We ran HSE06 on wurtzite Al0.75Sc0.25N with Hf on 2.08% of the cation sites and C on 2.08% of the anion sites (stress-free, one quasi-random Al35Sc12HfCN47 cell) (remark: this method missed its lab check) and found that its theoretical bandgap energy (counting any defect levels) is 3.95 eV.
We ran r²SCAN+rVV10 on Y-substituted m-phase ZrO2 (P21/c) with an Y cation fraction of 6.25% and a compensating O-vacancy fraction of 1.56% (-3% biaxial strain relative to the polar phase's (001) plane, lowest-energy orientation for this phase, one Zr30Y2O63 SQS cell) (remark: not checked against measurements) and found that its theoretical bandgap energy (counting any defect levels) is 4.02 eV.